BaZrP₂ (R3̄m), neutral barium-site vacancy (VBa), 28-atom cell, from the pure elements; LDA (remark: doubtful: it includes the strain energy of another functional's geometry); defect formation energy: 4.3 eV
TlCdInBr₆ (112̄0) (P312), 14.0 Å film; HSE06; calculated band gap: 3.8 eV
YScSn (100) (P4/nmm), 10.9 Å film; SevenNet-0 (machine-learned potential); surface energy: 1.0 J/m2
α-nickel sulphide (P6₃/mmc); PBEsol (remark: doubtful); mean Fermi velocity: 3.694 10⁵ m/s